DFT results

We ran HSE on NaCdP in #129 and found that its volume is 22.2 Å³/atom.